## amorphous form of Ga₂O₃, Ga atom (neighbours O at 1.82, 1.86 and 1.93 Å; nearest metal Ga at 2.78 Å; 1.76 Å from the defect) with the most spin in its sphere at an O vacancy (charge +1; the missing O was bonded to 2 Ga; nearest metals Ga at 1.8 Å, Ga at 1.9 Å, Ga at 2.6 Å, Ga at 3.6 Å and Ga at 3.6 Å)
DFT-r2SCAN results
remark: not checked against measurements; a learned potential made the glass; the structure isn't a minimum in HSE06; this method's Ga and In couplings were 30 to 70% too small in two measured radicals; the isotropic part lacks core polarization; this form is never the stable one in HSE06
isotropic ⁶⁹Ga hyperfine interaction A_iso: 2062 MHz
smallest-magnitude principal value of the ⁶⁹Ga hyperfine tensor: 1985 MHz
⁶⁹Ga hyperfine principal value (intermediate in magnitude): 1986 MHz
⁶⁹Ga hyperfine coupling A_zz (largest-magnitude principal value): 2215 MHz

## a-InGaZnO₄ at a low density of 5.53 g/cm³, Ga atom (neighbours O at 1.84, 1.87, 1.88 and 1.90 Å; nearest metal Zn at 3.21 Å; 4.65 Å from the defect) at an O vacancy (charge +1; the missing O was bonded to 1 In, 1 Ga and 1 Zn; nearest metals Ga at 1.9 Å, In at 2.1 Å, Zn at 2.7 Å, Zn at 2.8 Å and Zn at 3.4 Å)
LAK on r²SCAN geometries results
remark: not checked against measurements; a learned potential made the glass; it may ionize in a larger cell; the isotropic part lacks core polarization; this form is never the stable one in HSE06
isotropic ⁶⁹Ga hyperfine interaction A_iso: 79.5 MHz
smallest-magnitude principal value of the ⁶⁹Ga hyperfine tensor: 77.0 MHz
⁶⁹Ga hyperfine principal value (intermediate in magnitude): 77.3 MHz
⁶⁹Ga hyperfine coupling A_zz (largest-magnitude principal value): 84.3 MHz

## amorphous Ga-Zn-O with Ga:Zn = 1:1, Ga atom (neighbours O at 1.80, 1.84, 1.87 and 1.87 Å; nearest metal Zn at 2.93 Å; 4.58 Å from the defect) at an O vacancy (charge +1; the missing O was bonded to 2 Ga and 1 Zn; nearest metals Ga at 1.8 Å, Zn at 2.5 Å, Ga at 2.7 Å, Zn at 3.6 Å and Ga at 3.7 Å)
LAK on r²SCAN geometries results
remark: not checked against measurements; a learned potential made the glass; the isotropic part lacks core polarization; this form is never the stable one in HSE06
isotropic ⁶⁹Ga hyperfine interaction A_iso: 63.2 MHz
smallest-magnitude principal value of the ⁶⁹Ga hyperfine tensor: 59.9 MHz
⁶⁹Ga hyperfine principal value (intermediate in magnitude): 60.0 MHz
⁶⁹Ga hyperfine coupling A_zz (largest-magnitude principal value): 69.6 MHz

## amorphous Ga-Zn-O with Ga:Zn = 5:1, Ga atom (neighbours O at 1.82, 1.84, 1.84 and 1.85 Å; nearest metal Ga at 2.80 Å; 4.08 Å from the defect) at an O vacancy (charge +1; the missing O was bonded to 3 Ga and 1 Zn; nearest metals Ga at 1.6 Å, Zn at 2.2 Å, Ga at 2.5 Å, Ga at 2.5 Å and Ga at 3.2 Å)
LAK on r²SCAN geometries results
remark: not checked against measurements; a learned potential made the glass; the isotropic part lacks core polarization; this form is never the stable one in HSE06
isotropic ⁶⁹Ga hyperfine interaction A_iso: 142 MHz
smallest-magnitude principal value of the ⁶⁹Ga hyperfine tensor: 137 MHz
⁶⁹Ga hyperfine principal value (intermediate in magnitude): 137 MHz
⁶⁹Ga hyperfine coupling A_zz (largest-magnitude principal value): 151 MHz